Simulation summary

formula, symmetry, observed, method, softest optical mode frequency at q = 0 (negative if unstable) [cm-1], average high-frequency dielectric constant, directionally averaged long-wavelength refractive index
KNbO3, Amm2, "electronic permittivity 4.69, refractive index 2.2 (single crystal, at 633 nm)", PBEsol, -51.77, 5.584, 2.363